Calculated properties

EuPtSn₂Si [I4mm] by HISS -> lowest optical phonon at the zone centre (negative if imaginary) 73.83 cm⁻¹
FeSi-type RhSn by MS-B86bl (remark: doubtful: it includes the strain energy of another functional's geometry) -> formation energy -0.5 eV/atom